DFT results

DFT (PBEsol) gives the Ag monomer at an A step (square microfacet) on Ti(0001) an energy change on moving from the terrace to the foot of the step of -0.348 eV.

RPBE gives a single Ni adatom at a triangular-microfacet step edge (B step) on the (0001) face of Ru an energy change on moving from the terrace to the foot of the step of -0.458 eV.

RPBE gives a single Zn adatom at a close-packed step of Cu(100) an energy change on moving from the terrace to the foot of the step of -0.266 eV.

DFT (PBEsol) gives a single Sn adatom at a close-packed step of Mo(110) an energy change on moving from the terrace to the foot of the step of -0.748 eV.